| Formula | System | Theory | Remark | Result |
|---|---|---|---|---|
| clean Si(001)-(2×1) surface | reaction SiF4(g) → SiF3* + F* (dissociative adsorption; the two halves go to the two atoms of one dimer) at whichever two nearby dimer atoms give the lowest path (bare Si and bare Si), 2.36 nm² slab cell | transition-state theory on r²SCAN+rVV10 | this method missed its lab check on barriers | log10 r (r in s⁻¹ per free site), from the gas phase at 1 Torr and 400 °C 1.0; log10 r (r in s⁻¹ per free site), from the gas phase at 1 Torr and 600 °C 1.3; log10 r (r in s⁻¹ per free site), from the gas phase at 1 Torr and 800 °C 1.6; log10 r (r in s⁻¹ per free site), from the gas phase at 1 Torr and 1000 °C 1.8; log10[k(400 °C)/s⁻¹], starting from the adsorbed state 8.6; log10[k(600 °C)/s⁻¹], starting from the adsorbed state 9.3 |
| α-cristobalite SiO₂(101) with 4.9 single Si-OH groups per nm² | reaction O-HfCl(OH)2* + H2O → O-Hf(OH)3* + HCl (co-reactant's ligand exchange; following O-H* + HfCl4 → O-HfCl3* + HCl and then O-HfCl3* + H2O → O-HfCl2(OH)* + HCl and then O-HfCl2(OH)* + H2O → O-HfCl(OH)2* + HCl; the grafted Hf is bonded to one O and one OH of the surface), 1.63 nm² slab cell | transition-state theory on r²SCAN+rVV10 | this method missed its lab check on barriers; the products lie above the transition state; the saddle may be that of another motion | log10 r (r in s⁻¹ per free site), from the gas phase at 1 Torr and 100 °C 2.2; log10 r (r in s⁻¹ per free site), from the gas phase at 1 Torr and 200 °C 2.3; log10 r (r in s⁻¹ per free site), from the gas phase at 1 Torr and 300 °C 2.3; log10 r (r in s⁻¹ per free site), from the gas phase at 1 Torr and 400 °C 2.4; log10[k(100 °C)/s⁻¹], starting from the adsorbed state 2.4; log10[k(200 °C)/s⁻¹], starting from the adsorbed state 4.5 |